DFT results

Task: estimate the DFT (r2SCAN) result for a Zn atom (bonded to 4 O; 2.83 Å from the defect) at an O vacancy (charge 0; the missing O was bonded to 1 In and 3 Zn; nearest metals Zn at 1.6 Å, In at 1.7 Å, Zn at 1.8 Å, Zn at 2.8 Å and Zn at 3.3 Å) in amorphous InGaZnO4 (a-InGaZnO4) (remark: such values missed their lab check; a learned potential made the glass; includes a lasting rearrangement of the glass).
Answer: quadrupole coupling C_Q of ⁶⁷Zn -17.6 MHz and field-gradient asymmetry η 0.68